Computed values

| Formula | Case | Method | Remark | Arrhenius activation energy of the defect diffusivity (q = +1, 100–400 °C) [eV] | Common logarithm of the pre-exponential diffusion constant D₀ in cm² s⁻¹, charge state +1, 100 to 400 °C |
|---|---|---|---|---|---|
| interstitial H in amorphous In-Ga-Zn oxide (In:Ga:Zn = 1:2:1) | 171-atom sample no. 2 | HISS + transition-state theory with r²SCAN prefactors | a learned potential made the glass; the activation energy is too high, to judge by measurements | 1.24 | -1.9 |
| interstitial hydrogen in amorphous indium tungsten oxide (In:W = 5:1) | number of atoms: 165, sample index: 5 | DD-PBE0 + transition-state theory with r²SCAN prefactors | a learned potential made the glass; the activation energy is too high, to judge by measurements on In-Ga-Zn oxides | 1.02 | -1.7 |